First-principles data

Compound & Space group & Method & Remark & Formation energy from the elements [eV atom⁻¹] \\
\hline
MnFePt$_2$ & No. 47 & PBEsol & not the ground state; doubtful: it includes the strain energy of another functional's geometry & -0.16 \\